First-principles data

MoSeS (space group C2/m), +2% biaxial strain in the (100) plane; PBE+D3(BJ); computed minimum direct energy gap 1.274 eV
SnSe, 2D sheet, +1% biaxial strain in its plane; GGA-PBEsol; mean distance to the closest neighbouring atom 2.682 Å; thickness d from the bottommost to the topmost atom 2.698 Å; d<sub>min</sub>(Sn–first shell) 2.682 Å; largest Sn–ligand distance in the first coordination shell 3.128 Å
Zr3Mo2VN6 (space group P3m1); r²SCAN; D(E) averaged from about 0.4 eV below to about 0.4 eV above E<sub>F</sub> 0.413 states/eV per atom; spin polarization near E<sub>F</sub> 7.79 %; largest on-site spin moment 0.992 μ_B
cubic TiBaO<sub>3</sub> (space group Pm-3m), -0.5% uniaxial strain along [110]; PET-MAD-S 1.6 (machine-learned potential); minimum optical phonon frequency ω<sub>min</sub> at the Γ point (imaginary modes negative) -214.6 cm^-1
Mo<sub>2</sub>SSe<sub>3</sub>, 2D sheet, +0.75% biaxial strain in its plane; GGA-PBEsol; directionally averaged hole effective mass (harmonic mean) 0.624 mₑ; strain-induced change in total energy 1.337 meV per atom; average in-plane stress (tensile positive) 1.097 N/m
γ′-Ni3Al (space group Pm-3m), at 4 GPa; GGA-PBEsol; volume per atom 10.7 Å³/atom
NaKO (space group F-43m), at 10 GPa; GW (G0W0 from PBE); computed minimum direct energy gap 4.463 eV
AlIn<sub>2</sub>AsSb<sub>2</sub> (space group P3m1), +1.6% biaxial strain in the (0001) plane; MACE-MPA-0 (machine-learned potential); volume per atom 32.3 Å³/atom